Computed values

| formula | space group | case | functional | computed VBM–CBM gap [eV] |
|---|---|---|---|---|
| Mn<sub>2</sub>Li<sub>3</sub>NaBr<sub>4</sub>Cl<sub>4</sub> | Pm | - | LDA | 1.41 |
| ordered MoS<sub>0.5</sub>Te<sub>1.5</sub> | C2/m | sheet, 2 layers | HSE06 | 1.09 |
| LuYSi<sub>2</sub> | Pm | - | HSE06 | 0.00 |
| VCo3Ga2 | P4/mmm | - | HSE12s | 0.00 |